CaSc2Si2O8 in P-3c1, #165 by HSE -> calculated E_gap 6.35 eV
ordered InCl0.5I0.5 in Amm2, #38 by DFT-LDA -> calculated E_gap 0.62 eV
HgS in P63mc, #186 by PBE0 -> calculated E_gap 0.89 eV; vs measured: HgS (trigonal): band gap = 2.0 eV (approximate value)
Ge4S2SeTe in Pm by HSE06@PBE -> calculated E_gap 1.11 eV